According to r2SCAN+D3(BJ), an ultrathin sheet of 1T-SnSSe (2-layer) has a calculated lowest direct bandgap of 1.541 eV. At the HSE06 level, the (1 1 0) CuRh4 surface (space group I4/m) (thickness t = 4.2 Å) shows a calculated band-gap energy of 0.00 eV. According to LDA, Bi incorporated on the Sb sublattice in NiLaSb (space group P6_3/mmc) (1-in-8 replacement) has a mean density of states in a window of roughly ±0.4 eV centred on EF of 0.615 states/eV per atom. According to WC, Al2Tl4Ca3 (space group C2/m) has a mean density of states in a window of roughly ±0.4 eV centred on EF of 0.414 states/eV per atom. At the vdW-DF2 level, the (0 1 0) ZnRb2Ge surface (space group Cmcm) (thickness t = 15.7 Å) shows a work function φ of 1.90 eV. According to HSE06, In substituting for Hg in AgHg2AlSe4 (space group I-42m) (1 in 8) has a calculated largest gap near EF of 0.867 eV and a calculated E_LUMO − E_HOMO of 0.000 eV. At the r2SCAN level, a neutral Rh vacancy defect in InRhGd4 (space group F-43m) (24 atoms per supercell) shows a mean density of states in a window of roughly ±0.4 eV centred on EF of 0.908 states/eV per atom, a spin polarization near the Fermi level of 13.00 %, a cell spin magnetic moment of 123.4 μ_B and a maximum spin magnetic moment on a single atom of 7.663 μ_B. According to LDA, Mg incorporated on the Ti sublattice (site 1 of 2) in AlCrTi4C2 (space group P-6m2) (25% Mg doping) has a mean density of states in a window of roughly ±0.4 eV centred on EF of 0.613 states/eV per atom, a spin polarization near the Fermi level of -2.99 %, a cell spin magnetic moment of 1.936 μ_B and a maximum spin magnetic moment on a single atom of 1.813 μ_B. According to LDA, the (0 1 0) orthorhombic Cu2GeSe3 surface (thickness t = 17.5 Å) has a work function φ of 4.85 eV. According to LDA, the (11-20) RhTiGe surface (space group P6_3/mmc) (thickness t = 8.6 Å) has a work function φ of 4.75 eV. At the SG4 level, KRb2P (space group Cmcm) shows a V/N of 37.7 Å^3/atom. At the PBEsol level, Y4Rh2Au (space group R-3m) shows an E_form of -0.69 eV per atom. At the r2SCAN level, the (100) surface of CsAc2F7 (space group Cmmm) (11.6 Å film) shows an EA of 1.50 eV. At the HSE06 level, a (11-20)-oriented slab of Ir2YO6 (slab thickness of about 10 Å, indexed in the ordered cell, O atoms nearest the surface replaced with C) shows a mean density of states in a window of roughly ±0.2 eV centred on EF of 0.273 states/eV per atom. According to HSE12, the (0 1 0) Zn6TiZr5 surface (space group Cmmm) (thickness t = 13.8 Å) has a work function φ of 3.98 eV. Experimentally, MoSi2 (C11b, I4/mmm) has a density of 6.3 g/cm³. According to r2SCAN, MoSi2 (space group Pnma) has a lattice constant a of 6.049 Å, a cell length b of 3.334 Å, a lattice constant c of 8.376 Å, a ρ of 5.982 g/cc, a nearest-neighbor distance averaged over all atoms of 2.496 Å and a shortest interatomic contact of 2.417 Å. At the r2SCAN level, a neutral Si vacancy (site 4 of 4) in TaSi2C3 (space group Cm) (36-atom cell) shows a mean outward relaxation of the nearest neighbours around the defect of 0.332 Å and a largest atomic shift in the host crystal of 0.367 Å. According to PET-OMAD-S (machine-learned potential), a neutral Pt vacancy defect (site 1 of 3) in SnAl3Pt4La2 (space group P-4m2) (pure-element reservoirs, 30-atom supercell) has an energy of formation of 1.97 eV. At the HSEsol level, the (11-20) GdNaSe2 surface (space group R-3m) (thickness t = 4.1 Å) shows a net spin moment of 1.75 μB/atom. At the r2SCAN level, Hg substituting for Ag in Ca2AgIn (space group Fm-3m) (1 in 8) shows a mean density of states in a window of roughly ±0.4 eV centred on EF of 0.575 states/eV per atom. According to PBEsol, a neutral N interstitial in Mg2TiSn (space group P4/mmm) (32-atom cell, from the pure elements) has an energy of formation of -2.37 eV. According to TASK, a (110)-oriented slab of Rb2TeO2F4 (t_film ≈ 10 Å, surface ∥ parent {10-10}_hex, Tl replacing the outermost Rb) has an ionization potential of 6.84 eV. According to HSE06, a neutral Te vacancy defect (site 5 of 7) in ordered ZnS0.125Te0.875 (space group R3m) (pure-element reservoirs, 48-atom supercell) (remark: doubtful: the cells may differ in a second way, such as a distortion that only some of them made, so their differences needn't come from the stated change) has an energy of formation of 3.55 eV. According to r2SCAN, Tl incorporated on the Al sublattice in Al2Sr3Ge4 (space group C2/m) (1-in-6 replacement) has a lattice constant a of 12.79 Å, a cell length b of 4.196 Å, a lattice constant c of 8.997 Å, a ⟨d⟩ from the doped site to its 4 NNs of 2.779 Å and a ΔV_atom/V_atom of 1.964 %.